DFT-PBEsol run on KGeO₂H (Cmcm) (remark: without LO-TO splitting) finished: highest optical phonon frequency at Γ = 2066 cm-1